{"formula": "a free-standing (001) film of 6 cation layers cut from polar orthorhombic (Pca21) ZrO2", "case": "polar axis c, in-plane lattice relaxed, with areas as cut, bare, faces named by its polarization as cut", "xc": "r²SCAN on r²SCAN+rVV10 geometries", "remark": "not checked against measurements; the film left that phase as it relaxed, and what it became depends on the search", "slab energy in excess of the bulk crystal divided by the total area of both surfaces [J/m2]": 0.943, "energy measured from that of the bulk P21/c monoclinic structure [meV per cation]": 311.8, "ΔE_vac (P+ surface minus P− surface) [eV]": 0.01}
{"formula": "unsupported 8-cation-layer (101) slab cleaved from ferroelectric o-Hf0.5Zr0.5O2 (Pca21)", "case": "polar axis c, Hf and Zr in alternate planes, with 1 × (O²⁻ added on the positive face and O²⁻ taken off on the negative face) per 37 Å² cell", "xc": "PBEsol on r²SCAN+rVV10 geometries", "remark": "not checked against measurements; includes the effect of the field from its faces' net charge; it may have no barrier to the lower form; only metastable", "slab energy in excess of the bulk crystal divided by the total area of both surfaces [J/m2]": 1.938, "energy measured from that of the bulk P21/c monoclinic structure [meV per cation]": 611.7, "ΔE per added surface charge pair vs. the bare slab (ΔE < 0 is favorable) [eV]": 0.488}
{"formula": "unsupported 6-cation-layer (001) slab cleaved from ferroelectric o-HfO2 (Pca21)", "case": "1 by 2 cell, polar axis c, positive face gains 1 F⁻ and negative face has as many O swapped out for F per 52 Å² cell", "xc": "LDA on r²SCAN+rVV10 geometries", "remark": "not checked against measurements; includes the effect of the field from its faces' net charge", "excess energy normalised to surface area, averaged over both sides, taking the crystal and free HF and H2O at 0 K as zero [J/m2]": 1.729, "E_rel w.r.t. bulk monoclinic P21/c, HF(g) and H2O(g) at 0 K [meV per cation]": 519.8}